Computed values

We ran SG4 on Pd2Co2Sr3BaN2 (space group Fmmm, no. 69) (remark: doubtful: the cell and its end members may not have kept one structure) and found that its alloy formation enthalpy from the P4/mmm parent compounds Sr2CoPdN and Ba2CoPdN is 7.509 meV per atom.